Within r²SCAN+rVV10, P4/nmm LiOH(001) on Cmc21 SrBi2Ta2O9(100) is found to have a minimum distance across the interface d_min of 1.65 angstrom and an interface dipole potential step ΔV of -2.94 eV.

Within r²SCAN+rVV10 with HSE06 band edges, P213 FeSi(100) on I-42m Cu2ZnSiTe4(001) is found to have a band offset VBM(FeSi) − VBM(Cu2ZnSiTe4) of -0.0859 eV and a band offset CBM(FeSi) − CBM(Cu2ZnSiTe4) of 0.491 eV.

I-42d ZnSnP2(101) on P63/mmc WSe2(0001) was studied in r²SCAN+rVV10 with HSE06 band edges, where its band offset VBM(ZnSnP2) − VBM(WSe2) equals -0.264 eV and its band offset CBM(ZnSnP2) − CBM(WSe2) equals 0.0371 eV.

Within r²SCAN+rVV10 with HSE06 band edges, F-43m InP(111)A on R-3m Bi2Te2Se(0001), fit 2 is found to have a band offset VBM(InP) − VBM(Bi2Te2Se) of 0.650 eV and a band offset CBM(InP) − CBM(Bi2Te2Se) of 1.74 eV.

Within r²SCAN+rVV10 with HSE06 band edges, a P4/mmm TaRu(101) contact to P2/c zinc tungstate (010) (remark: this method failed a lab check: a barrier's change between two metals on one substrate) is found to have a Schottky barrier height for electrons of 0.295 eV and a Schottky barrier height for holes of 4.05 eV.

The (111) surface of ZrCuGe2 [P4/nmm] was studied in DFT (r2SCAN), where its workfunction equals 4.39 eV.

Within r²SCAN+rVV10 with HSE06 band edges, CF on MoS2 (remark: this method failed a lab check: barrier for holes) is found to have a band offset VBM(MoS2) − VBM(CF) of 2.73 eV.

Within r²SCAN+rVV10, Fm-3m titanium nitride (100) grown on R3m germanium telluride (11-20) (remark: this method failed a lab check: work of separation) is found to have a work of separation of 0.887 J m⁻².